Sc$_{5}$AsSe$_{4}$ in Immm, No. 71 / phonons alone in r2SCAN, at 300 K / mean free path of electrons at 300 K in r2SCAN, with any correction for spin-orbit coupling: 3.2 nm / phonon-limited resistivity at 300 K: 37.46 μΩ cm
YZn$_{5}$ in P6/mmm, No. 191 / phonons alone in r2SCAN, at 300 K / mean free path of electrons at 300 K in r2SCAN, with any correction for spin-orbit coupling: 9.4 nm / phonon-limited resistivity at 300 K in r2SCAN, with any correction for spin-orbit coupling: 15.98 μΩ cm